Calculated properties

Formula & Method & log10(k1/s⁻¹), forward step, T = 200 °C & log10(k1/s⁻¹), forward step, T = 300 °C & log10(k1/s⁻¹), forward step, T = 400 °C & log10 of the reverse rate coefficient in s⁻¹ per surface site at 300 °C, for unit coverages of the reacting species \\
\hline
CCHCHCHC(ads) → CHCHCHC(ads) + C(ads) on Ru(101̄1) & harmonic transition-state theory on RPBE//rev-vdW-DF2 & -0.3 & 2.1 & 3.8 & -1.8 \\